crystal & space group & system & functional & result \\
\hline
tetragonal LaCo$_{2}$Ge$_{2}$ & No. 139 & - & WC & near-Fermi-level density of states (DOS, window half-width ≈ 0.2 eV) 0.909 states/eV per atom \\
CuSnO3 & R32 & at 5 GPa & GGA-PBEsol & near-Fermi-level density of states (DOS, window half-width ≈ 0.2 eV) 0.499 states/eV per atom; DOS spin polarization near E$_{F}$ -96.61 %; maximum atom-resolved spin moment 0.622 μ_B \\
rhombohedral TaTe$_{2}$ & No. 166 & +3% [11-20] uniaxial strain & PBE+D3(BJ) & near-Fermi-level density of states (DOS, window half-width ≈ 0.2 eV) 0.638 states/eV per atom; average v$_{F}$ 4.890 10⁵ m/s; energy relative to the unstrained structure 6.542 meV per atom; uniaxial stress (+ tensile, − compressive) 2.741 GPa \\
Cu3Au-type Pt$_{3}$In & - & - & r²SCAN & near-Fermi-level density of states (DOS, window half-width ≈ 0.2 eV) 0.730 states/eV per atom; average v$_{F}$ 4.099 10⁵ m/s; m.p. 1373 K \\
hexagonal NbP & No. 187 & - & rSCAN & near-Fermi-level density of states (DOS, window half-width ≈ 0.2 eV) 0.237 states/eV per atom \\
Ga3P2Sb & P3m1 & - & GGA-PBEsol & near-Fermi-level density of states (DOS, window half-width ≈ 0.2 eV) 0.037 states/eV per atom \\
InNbP2I2 & P2/m & at 1.5 GPa & PBE+D3(BJ) & near-Fermi-level density of states (DOS, window half-width ≈ 0.2 eV) 0.512 states/eV per atom \\
monoclinic Ag$_{2}$Ni$_{3}$Sn$_{2}$ & No. 12 & -1.5% [010] uniaxial strain & rSCAN & near-Fermi-level density of states (DOS, window half-width ≈ 0.2 eV) 0.558 states/eV per atom; energy relative to the unstrained structure 0.787 meV per atom; uniaxial stress (+ tensile, − compressive) -1.060 GPa \\
tetragonal PbSiGe$_{2}$ & No. 115 & fixed SnSiGe$_{2}$ cell & r²SCAN & near-Fermi-level density of states (DOS, window half-width ≈ 0.2 eV) 0.042 states/eV per atom \\
orthorhombic LuGaSn & No. 74 & under 3 GPa pressure & PBEsol+D3(BJ) & near-Fermi-level density of states (DOS, window half-width ≈ 0.2 eV) 0.458 states/eV per atom \\
monoclinic BaNi$_{2}$As$_{2}$ & No. 12 & - & WC & near-Fermi-level density of states (DOS, window half-width ≈ 0.2 eV) 0.692 states/eV per atom \\
AsGaSe2Te & R3m & - & LDA & near-Fermi-level density of states (DOS, window half-width ≈ 0.2 eV) 0.183 states/eV per atom \\
VSn$_{2}$S$_{6}$ & - & 2D slab, biaxial in-plane strain ε = +2% & r²SCAN & near-Fermi-level density of states (DOS, window half-width ≈ 0.2 eV) 0.108 states/eV per atom; DOS spin polarization near E$_{F}$ 98.15 %; maximum atom-resolved spin moment 1.093 μ_B \\
orthorhombic IrAgCuIn & No. 47 & - & LDA & near-Fermi-level density of states (DOS, window half-width ≈ 0.2 eV) 0.276 states/eV per atom; average v$_{F}$ 6.691 10⁵ m/s \\
Pt2Mo-type VNi$_{2}$ & No. 71 & +0.75% isotropic strain within the (010) plane & GGA-PBEsol & near-Fermi-level density of states (DOS, window half-width ≈ 0.2 eV) 0.864 states/eV per atom; average v$_{F}$ 3.416 10⁵ m/s; energy relative to the unstrained structure 0.781 meV per atom; mean in-plane normal stress in the tension-positive convention 1.517 GPa \\
monoclinic Sn$_{2}$Ge$_{3}$Si$_{3}$ & No. 8 & - & vdW-DF2 & near-Fermi-level density of states (DOS, window half-width ≈ 0.2 eV) 0.064 states/eV per atom \\